Calculated properties

| Compound | Case | Theory | Remark | Activation energy of the reaction from the adsorbed state, from the local Arrhenius slope at 250 °C [eV] | log10[k(250 °C)/s⁻¹] for the adsorbed precursor state reacting | log10 k_r (reverse reaction, k_r in s⁻¹) at 250 °C | log10 of the reaction probability per impingement at T = 250 °C |
|---|---|---|---|---|---|---|---|
| SiOCH, modeled as methylated amorphous SiO2 with 2.8 Si-CH3 and 1.4 OH per nm² | reaction OH* + imidazole → N2C3H3* + H2O, 1.45 nm² surface unit cell, gas-phase pressure of 10 Pa | transition-state theory on rev-vdW-DF2//r²SCAN+rVV10 | this method missed its lab check on sticking probabilities; one patch of a glass that a learned potential made; the slab may have a lower form | 2.26 | -8.9 | -1.1 | -17.3 |